Simulation summary

When ordered YIn$_{1.5}$Al$_{0.5}$N$_{3}$ [Cm, monoclinic] is calculated with DFT (PBEsol), the mean electron mass is 0.10 electron masses.

When AgCuAu [I4mm] is calculated with DFT (PBEsol), the volume is 15.0 Å³ per atom.

When ordered ZnS$_{0.5}$Te$_{0.5}$ [R3m, rhombohedral] ((0001) biaxial strain, ε = +0.8%) is calculated with DFT (PBEsol), the strain normal to the (0001) plane is -0.485 %.

We ran DFT (PBEsol) on In2NP [Pmc21] and found that its energy of formation is -0.03 eV per atom.

We ran DFT (PBE) on a 2D slab of ordered Ge$_{0.5}$Sn$_{0.5}$I$_{2}$ (in-plane ε$_{xx}$ = ε$_{yy}$ = +1.5%) and found that its ionization potential is 5.91 eV.

When GeSi3 [P3m1] (+1.6% uniaxial strain along [0001]) is calculated with DFT (r2SCAN), the lowest optical phonon at the zone centre (negative if imaginary) is 98.68 cm⁻¹.

We ran HSE06@PBE on a 2D slab of LaTe$_{2}$I$_{2}$ (fixed HfTe$_{2}$I$_{2}$ cell) and found that its computed smallest direct gap is 1.055 eV.

We ran PBE+D3(BJ) on zinc-blende BP [F-43m] (-3% uniaxial strain along [110]) and found that its lowest optical phonon at the zone centre (negative if imaginary) is 837.8 cm⁻¹.

We ran PW91 on Au3Ag3In2 [P-6m2] and found that its density of states within about 0.2 eV of the Fermi level is 0.350 states/eV per atom.

We ran DFT-LDA on TiS$_{2}$ [P6$_{3}$/mmc, hexagonal] (remark: doubtful: it includes the strain energy of another functional's geometry) and found that its energy relative to the Fd-3m structure is 131.3 meV/atom.

We ran DFT (r2SCAN) on ZnPb$_{2}$Cl$_{6}$ [I4/mmm, tetragonal] and found that its energy of formation is -1.26 eV per atom.

We ran DFT (PBEsol) on NbGa3 [I4/mmm] and found that its lowest optical phonon at the zone centre (negative if imaginary) is 101.7 cm⁻¹.

We ran AM05 on CuLi$_{3}$B$_{4}$C$_{4}$ [P2/m, monoclinic] (remark: doubtful: the gap is so narrow that the bands may be inverted) and found that its hole mass (harmonic mean over directions) is 0.373 m_e.

We ran DFT (r2SCAN) on AgPtRu$_{2}$ [P3m1, trigonal] (at 12 gigapascals) and found that its lattice constant a is 2.710 Å, its lattice constant c is 26.77 Å, its density is 14.77 g/cm³, its mean distance to the nearest neighbour is 2.638 Å, its shortest distance from Ag to its first shell of neighbours is 2.710 Å and its longest distance from Ag to its first shell of neighbours is 2.848 Å.

When CaGeCrO$_{4}$ [Pnma, orthorhombic] is calculated with PBE+U, the volume is 13.9 Å³ per atom.

When Ti$_{2}$NBr [P$\bar{6}$m2, hexagonal] ((0001) biaxial strain, ε = +2%) is calculated with DFT (PBEsol), the strain normal to the (0001) plane is -0.730 %.